Computed values

- Au8Ag in I4/mmm: EAM (force field) second-order elastic constant C44 44.59 GPa, Poisson's ratio (Voigt–Reuss–Hill average) 0.413, longitudinal sound velocity v_l (polycrystalline) 3.295 km s⁻¹, S-wave velocity of the polycrystalline material 1.265 km s⁻¹, Debye temperature from elastic constants 166.4 K
- Ruddlesden–Popper Mn2Ca3O7 in Cmc21, Al_Mn center, 12.5% Al: DFT-PBEsol (remark: not the ground state) net spin magnetic moment per cell 20 Bohr magnetons, maximum spin magnetic moment on a single atom 2.406 Bohr magnetons
- Ir3Co5Ti8 in I4/mmm: PET-OMat-S (machine-learned potential) incompressibility 174 GPa
- Al4InP4As in Imm2: r2SCAN+D4 calculated minimum direct band gap 1.603 eV
- InTlZn3Se6 in R3: DFT-PBEsol incompressibility 42 GPa
- CuK2Rb3AsP in R3m: r2SCAN+D4+SOC formation energy referenced to the R-3m phases of Rb3K2CuP2 and Rb3K2CuAs2 -0.123 meV/atom
- SnAlS2 in R-3m, neutral V_S center, 28-atom cell: HLE17 N(E) within ~0.4 eV of E_F 0.121 states/eV per atom
- Pt2AuZn6 in C2/m, (010) surface, 3.8 Å film: DFT (r2SCAN) surface energy 1.18 J/m2
- Cu2HfSe3 in P21/m, sheet, 2 layers: r2SCAN+D3(BJ)-ATM cleaving energy 0.31 J/m2
- NiAs-type MgTe in P63/mmc, Sn substituting for Te, 1 in 36: hybrid DFT (HSE06) (remark: doubtful: the cell isn't fully relaxed) net spin magnetic moment per cell 2 Bohr magnetons, maximum spin magnetic moment on a single atom 0.552 Bohr magnetons
- (110) Cu3SrGe2 surface in C2/m, 3.9 Å film: r2SCAN+D3(BJ)-ATM work function 3.37 eV
- ZrAgZn2 in P4/mmm, neutral Zn-on-Zr antisite, 32-atom cell: DFT (r2SCAN) mean radial shift ⟨Δr⟩ of the defect's first neighbours (negative if inward) -0.030 angstrom, maximum atomic displacement in the host lattice 0.108 angstrom